Calculated properties

Crystal, System, Method, Remark, Mean d(cation–Cl) for 1-coordinate Cl at the surface [Å], Bader charge averaged over surface Cl atoms with 1 cation–Cl bond [e], Mean cation–Cl bond length for 3-coordinate Cl at the surface [Å], Mean net Bader charge of surface Cl coordinated to 3 metal atoms [e], Mean cation–O bond length for 3-coordinate O at the surface [Å], Mean net Bader charge of surface O coordinated to 3 metal atoms [e]
a free-standing (100) film of 6 cation layers cut from θ (C2/m) Al2O3, "indexed on a 11.8 × 2.9 × 5.6 Å cell, 2×1 cell, with 1 × (O replaced by 2 Cl) on each face per 33 Å² cell", r2SCAN+rVV10, not checked against measurements, 2.15, -0.80, 2.46, -0.83, 1.81, -1.66